Crystal; Symmetry; Case; Method; Incompressibility [GPa]
IrRh6Cd; P4/mmm, tetragonal; on the lattice of IrRh6Zn; PBEsol; 324
Ca8Te3SeH8; C2/m, monoclinic; -; PET-OMat-S (machine-learned potential); 44
CuIn3P2Te2; P-4m2, tetragonal; -; LDA; 63
CdZnHfSe4; I-4; -; PET-OMat-S (machine-learned potential); 23
SrCrSi4O10; P4/ncc; -; HISS; 99
Li2NbVS4; P-6m2, hexagonal; -; SevenNet-l3i5 (machine-learned potential); 73
NaBiPb2O6; C2/m, monoclinic; -; PBEsol; 41
Pt3Cu5; P4mm, tetragonal; -; SevenNet-l3i5 (machine-learned potential); 190